Calculated properties

With DFT (r2SCAN), we obtain for the helium interstitial in Pd₇SnP₂ (I4/mmm) a change in total magnetic moment of the cell on adding one He atom of 0.00 μB.

Calculations on the helium interstitial in PtGeTe (P2₁3) with DFT (r2SCAN) yield a change in total magnetic moment of the cell on adding one He atom of 0.00 μB.

With DFT (r2SCAN), we obtain for the helium interstitial in Sc₂Mn₂C₃ (C2/m) a change in total magnetic moment of the cell on adding one He atom of 0.00 μB.

Calculations on interstitial He in TaPd6Ag (P4/mmm) with DFT (r2SCAN) yield a change in total magnetic moment of the cell on adding one He atom of 0.00 μB.

With DFT (r2SCAN), we obtain for the helium interstitial in Y₃Ni₂Ge₃ (Cmcm) a change in total magnetic moment of the cell on adding one He atom of 0.00 μB.

With DFT (r2SCAN), we obtain for the helium interstitial in Y₃Pd₂Ge₃ (Cmcm) a change in total magnetic moment of the cell on adding one He atom of 0.00 μB.

With DFT (r2SCAN), we obtain for the helium interstitial in nickelphosphide (trinickel phosphide) a change in total magnetic moment of the cell on adding one He atom of 0.00 μB.

With DFT (r2SCAN), we obtain for the helium interstitial in zircon-type yttrium orthoarsenate a change in total magnetic moment of the cell on adding one He atom of 0.00 μB.

With DFT (r2SCAN), we obtain for the helium interstitial in NaCl-type scandium monobismuthide a change in total magnetic moment of the cell on adding one He atom of 0.00 μB.

With DFT (r2SCAN), we obtain for interstitial He in ScGa2 (Imma) a change in total magnetic moment of the cell on adding one He atom of 0.00 μB.

With DFT (r2SCAN), we obtain for the helium interstitial in Hf₅O₂N₅ (C2/m) a change in total magnetic moment of the cell on adding one He atom of 0.00 μB.

Calculations on the helium interstitial in TaPd₂Cu (Pmmn) with DFT (r2SCAN) yield a change in total magnetic moment of the cell on adding one He atom of 0.00 μB.

Calculations on interstitial He in Hf2Zr2O (P4/mmm) with DFT (r2SCAN) yield a change in total magnetic moment of the cell on adding one He atom of 0.00 μB.

Calculations on interstitial He in Sc3RhO (Cmcm) with DFT (r2SCAN) yield a change in total magnetic moment of the cell on adding one He atom of 0.00 μB.

With DFT (r2SCAN), we obtain for the helium interstitial in MgIn₂GeN₄ (I4̄2m) a change in total magnetic moment of the cell on adding one He atom of 0.00 μB.

Calculations on interstitial He in V3C2 (Cmcm) with DFT (r2SCAN) yield a change in total magnetic moment of the cell on adding one He atom of 0.00 μB.